First-principles data

pristine TiN(100), MoO2Cl2 adsorbed on a full inhibitor layer of bis(dimethylamino)dimethylsilane (bound by SiMe2(NMe2)2 → SiC4H12N* + C2H6N*; 1.1 per nm²), less one molecule per cell,, slab cell with a surface area of 1.78 nm²; optB88-vdW//r2SCAN+rVV10 (remark: not checked against measurements; its electronic state is in doubt); energy change on adsorption of the intact molecule (negative if bound) -4.66 eV
a-SiO₂ slab with 4.1 surface OH per nm², H2 adsorbed on a full inhibitor layer of acetic acid (bound by AcOH + OH* → C2H3O2* + H2O; 3.4 per nm²), slab cell with a surface area of 1.45 nm²; HSE06-D3(BJ)//r2SCAN+rVV10 (remark: r2SCAN+rVV10 missed its lab check on layers' densities and losses; one patch of a glass that a learned potential made; the slab has a lower form); energy change on adsorption of the intact molecule (negative if bound) -0.12 eV
a-HfO₂ slab with 6.7 surface OH per nm², HfCl4 adsorbed on a full inhibitor layer of iodoethane (bound by EtI → C2H5* + I*; 1.7 per nm²), slab cell with a surface area of 1.19 nm²; rev-vdW-DF2//r2SCAN+rVV10 (remark: not checked against measurements; includes a rearrangement of the surface; one patch of a glass that a learned potential made); energy change on adsorption of the intact molecule (negative if bound) -1.39 eV
bare (110) face of tungsten, Mo(CO)6 adsorbed on a full inhibitor layer of trichloro(propyl)silane (bound by Si(nPr)Cl3 → SiC3H7* + 3 Cl*; 1.3 per nm²), slab cell with a surface area of 1.48 nm²; rev-vdW-DF2//r2SCAN+rVV10 (remark: not checked against measurements; the adsorbed molecule has taken so much charge that it has all but reacted; the inhibitors move aside, over an unknown barrier); energy change on adsorption of the intact molecule (negative if bound) -2.93 eV
bare (0001) face of ruthenium, tetrakis(dimethylamido)titanium adsorbed on a full inhibitor layer of aniline (bound by aniline → C6H6N* + ½ H2; 1.9 per nm²), slab cell with a surface area of 1.57 nm²; r2SCAN+rVV10 (remark: not checked against measurements); energy change on adsorption of the intact molecule (negative if bound) -0.98 eV
amorphous Al2O3 with 7.2 OH per nm², carrying the product of MoF6 → MoF5* + F* (with one of the surface's O pulled off it and onto the Mo in the product's settled form, so that the unit has no bond to the surface), H2 adsorbed, slab cell with a surface area of 1.11 nm²; HSE06-D3(BJ)//r2SCAN+rVV10 (remark: not checked against measurements; one patch of a glass that a learned potential made; the precursor's own reaction is doubtful; the slab has a lower form); energy change on adsorption of the intact molecule (negative if bound) -0.12 eV
amorphous Si₃N₄, surface groups: 4.3 NH₂/nm² + 4.3 NH/nm², HfCl4 adsorbed on a full inhibitor layer of 2,2,6,6-tetramethyl-3,5-heptanedione (enol) (bound by Hthd + NH2* → C11H19O2* + NH3; 1.7 per nm²), less one molecule per cell,, slab cell with a surface area of 1.16 nm²; optB88-vdW//r2SCAN+rVV10 (remark: not checked against measurements; one patch of a glass that a learned potential made; the reference layer relaxed to a lower form; the slab has a lower form); energy change on adsorption of the intact molecule (negative if bound) -2.00 eV
bare (110) face of molybdenum, MoO2Cl2 adsorbed on a full inhibitor layer of hexafluoroacetylacetone (enol) (bound by Hhfac → C5HO2F6* + ½ H2; 2.6 per nm²), slab cell with a surface area of 1.54 nm²; optB88-vdW//r2SCAN+rVV10 (remark: not checked against measurements; it binds more strongly between the inhibitors); energy change on adsorption of the intact molecule (negative if bound) -0.45 eV
hydroxylated monoclinic ZrO2(-111), with 4.5 bridging OH per nm², tricarbonyl(trimethylenemethane)ruthenium adsorbed on a full inhibitor layer of butylphosphonic acid (bound by BuPO3H2 + OH* → PC4H10O3* + H2O; 4.5 per nm²), less one molecule per cell,, 1.33 nm² cell; optB88-vdW//r2SCAN+rVV10 (remark: not checked against measurements; the reference layer relaxed to a lower form); energy change on adsorption of the intact molecule (negative if bound) -0.77 eV
Cu(100), with half a layer of Cl in fourfold hollows (c(2×2)), H2 adsorbed, 1.01 nm² cell; optB88-vdW//r2SCAN+rVV10 (remark: not checked against measurements); energy change on adsorption of the intact molecule (negative if bound) -0.07 eV
a-TiO₂ slab with 4.1 surface OH per nm², bis(cyclopentadienyl)dimethylhafnium adsorbed, slab cell with a surface area of 1.46 nm²; r2SCAN+rVV10 (remark: not checked against measurements; one patch of a glass that a learned potential made); energy change on adsorption of the intact molecule (negative if bound) -1.09 eV